First-principles data

Calculations on the B self-interstitial in cubic BN (space group F-43m, #216) (charge 0, spin 1/2, about C2v symmetry, nucleus: B with 3 N at 1.54 to 1.57 Å and 1 B at 1.55 Å, 2.33 Å from the atom with the most spin, mean of 2 alike) with DD-PBE0 on HSE06 geometries yield an isotropic ¹¹B hyperfine coupling a of 93.9 MHz, an axial ¹¹B hyperfine coupling b (A∥ = a + 2b) of 16.0 MHz, a quadrupole coupling eQVzz/h of ¹¹B of -1.69 MHz and a net spin on the atom (in its Voronoi cell) of 0.134 electrons.